Computed values

- CaGaSn (No. 194): rev-vdW-DF2 volume per atom 25.4 Å3/atom
- CeOs2Si2 (No. 139), (105) surface plane: DFT (PBEsol) surface energy per unit area 2.03 J m⁻²
- chalcopyrite ZnSnAs2 (No. 122): Boltzmann equation in r²SCAN+rVV10 off-diagonal fraction κ_OD/κ_L at 300 K (BTE, r2SCAN) 1.18 %, anisotropy factor κ_lat(max)/κ_lat(min) at T = 300 K from the BTE with the r2SCAN meta-GGA 1.05, lattice thermal conductivity along the least conductive direction at 300 K (BTE, r2SCAN) 17.77 W m-1 K-1, r2SCAN Boltzmann-equation mean phonon linewidth relative to frequency at 300 K 1.13 %, mean phonon thermal conductivity κ_ph at 300 K calculated using r2SCAN with van der Waals corrections 18.1 W m-1 K-1 [expt.: thermal conductivity 15 W/(m K) (chalcopyrite, 300 K)]
- Cu2MgSiTe4 (I-42m): AMSET without the carriers' screening of phonons (r²SCAN's bands fitted to HSE06's, with spin-orbit coupling) μ_p at 600 K from AMSET 96 cm²/(V s), (S²σ)_max for hole doping (AMSET, T = 600 K) 25.7 μW/(cm K²), Seebeck coefficient calculated with AMSET at 600 K and a hole concentration of 10¹⁹ cm⁻³ 360 μV/K, peak p-type ZT at 600 K with an assumed lattice thermal conductivity 0.93, hole drift mobility along the second-best axis at T = 600 K from AMSET 93 cm²/(V s), hole POP scattering rate at 600 K (undoped crystal) 32.9 per ps